Compound & Space group & Theory & Mean bond length between the Pb site and its 9 nearest neighbours [angstrom] \\
\hline
Hf$_3$Pb$_4$Y$_4$Zr & C2/m & r2SCAN & 3.151 \\